{"compound": "zinc monoxide (ZnO)", "system": "pair made of substitutional Mg on the Zn site and a Zn vacancy defect, charge 0, spin 1, about C1 symmetry, nucleus: Zn with 4 O at 1.93 to 2.01 Å, 2.01 Å from the atom with the most spin", "method": "HSE06", "quadrupole coupling eQVzz/h of ⁶⁷Zn [MHz]": 16.6, "field-gradient asymmetry η": 0.08, "net spin on the atom (in its Voronoi cell) [electrons]": 0.008, "net s spin on the atom (in its PAW sphere) [electrons]": -0.005, "net p spin on the atom (in its PAW sphere) [electrons]": -0.006, "net d spin on the atom (in its PAW sphere) [electrons]": 0.019}
{"compound": "indium gallium zinc oxide (InGaZnO4)", "space_group": "P2/m, no. 10", "system": "In vacancy defect, Ga and Zn ordered in rows, charge 0, spin 1/2, on the In site with 6 O at a mean 2.19 Å, about C1 symmetry, nucleus: Zn with 5 O at 1.92 to 2.22 Å, 2.99 Å from the atom with the most spin", "method": "HSE06", "remark": "the state is in doubt", "quadrupole coupling eQVzz/h of ⁶⁷Zn [MHz]": 23.5, "field-gradient asymmetry η": 0.19, "net spin on the atom (in its Voronoi cell) [electrons]": 0.001, "net s spin on the atom (in its PAW sphere) [electrons]": -0.001, "net p spin on the atom (in its PAW sphere) [electrons]": -0.001, "net d spin on the atom (in its PAW sphere) [electrons]": 0.003}